| crystal | space group | method | result | expt. |
|---|---|---|---|---|
| SnPb2Ge8Si3 | Cm | PET-OMat-S (machine-learned potential) | shear modulus (Hill average) 31.16 GPa; Young's modulus (Hill average) 77.39 GPa; highest zone-centre vibration of the computed cell 426.7 cm⁻¹; energy of mixing from Sn3Ge8Si3 and Pb3Ge8Si3 in the Cm structure 8.236 meV/atom | - |
| Ga₂In₄PAs₅ | Cm, monoclinic | SevenNet-l3i5 (machine-learned potential) | shear modulus (Hill average) 26.03 GPa; Young's modulus (Hill average) 67.09 GPa; Poisson's ratio (Hill average) 0.289; Vickers hardness (empirical estimate) 3.930 GPa; longitudinal speed of sound in a polycrystal 4.134 km/s; transverse speed of sound in a polycrystal 2.252 km/s | - |
| ordered AlAs₀.₅P₀.₅ | P-4m2, tetragonal | DFT-PBEsol | shear modulus (Hill average) 42.28 GPa; Young's modulus (Hill average) 107.7 GPa; energy of mixing from AlAs and AlP in the F-43m structure 6.752 meV/atom; Poisson's ratio (Hill average) 0.274; longitudinal speed of sound in a polycrystal 6.663 km/s; transverse speed of sound in a polycrystal 3.719 km/s | - |
| ordered Ga₀.₂Al₀.₈As₀.₂P₀.₈ | I-4, tetragonal | SevenNet-l3i5+D3(BJ) (machine-learned potential) | shear modulus (Hill average) 39.39 GPa; Young's modulus (Hill average) 103.2 GPa; elastic constant C11 134.0 GPa; elastic constant C12 63.09 GPa; elastic constant C13 74.30 GPa; elastic constant C33 122.4 GPa | - |
| ordered CdS₀.₇₅Te₀.₂₅ | Pmm2, orthorhombic | PET-OMat-S (machine-learned potential) | shear modulus (Hill average) 16.17 GPa; Young's modulus (Hill average) 43.53 GPa; Poisson's ratio (Hill average) 0.346; longitudinal speed of sound in a polycrystal 3.736 km/s; transverse speed of sound in a polycrystal 1.814 km/s; elastic Debye temperature 198.8 K | - |
| W₂NbTaS₅O₃ | Cm, monoclinic | PET-MAD-S 1.6 (machine-learned potential) | shear modulus (Hill average) 69.93 GPa; Young's modulus (Hill average) 184.0 GPa; highest zone-centre vibration of the computed cell 673.9 cm⁻¹; energy of mixing from TaNbW2O8 and TaNbW2S8 in the Cmm2 structure 124.9 meV/atom; Poisson's ratio (Hill average) 0.316; longitudinal speed of sound in a polycrystal 5.937 km/s | - |
| Fe2VN3 | P3m1 | MACE-MPA-0 (machine-learned potential) | shear modulus (Hill average) 28.96 GPa; Young's modulus (Hill average) 79.60 GPa; elastic constant C11 171.5 GPa; elastic constant C12 122.5 GPa; elastic constant C13 57.97 GPa; elastic constant C33 149.1 GPa | - |
| RuNiGe2 | P21 | DFT-PBE | shear modulus (Hill average) 64.17 GPa; Young's modulus (Hill average) 168.2 GPa; Poisson's ratio (Hill average) 0.311; longitudinal speed of sound in a polycrystal 5.085 km/s; transverse speed of sound in a polycrystal 2.664 km/s; elastic Debye temperature 368.0 K | - |
| cubic SrZrO3 | Pm-3m | rigid-ion Morse (force field) | shear modulus (Hill average) 100.9 GPa; Young's modulus (Hill average) 255.5 GPa; elastic constant C11 401.2 GPa; elastic constant C12 71.94 GPa; elastic constant C44 71.94 GPa; Poisson's ratio (Hill average) 0.266 | SrZrO3 (Pnma): Poisson's ratio 0.25; SrZrO3 (perovskite, Pnma): Young's modulus 170 GPa |
| In₂GaBAlSb₅ | C2, monoclinic | PET-OMat-S (machine-learned potential) | shear modulus (Hill average) 24.90 GPa; Young's modulus (Hill average) 63.57 GPa; highest zone-centre vibration of the computed cell 463.8 cm⁻¹; energy of mixing from In2Ga2AlSb5 and In2B2AlSb5 in the C2221 structure -8.682 meV/atom; Poisson's ratio (Hill average) 0.276; Vickers hardness (empirical estimate) 3.760 GPa | - |
| ordered HgAl₀.₅In₁.₅Te₄ | C2, monoclinic | MACE-MPA-0+D3(BJ) (machine-learned potential) | shear modulus (Hill average) 14.05 GPa; Young's modulus (Hill average) 36.62 GPa; highest zone-centre vibration of the computed cell 298.4 cm⁻¹; energy of mixing from HgAl2Te4 and HgIn2Te4 in the I-4 structure 1.829 meV/atom | - |
| InAl₅P₃As₃ | Cm, monoclinic | MACE-MPA-0 (machine-learned potential) | shear modulus (Hill average) 35.72 GPa; Young's modulus (Hill average) 93.85 GPa | - |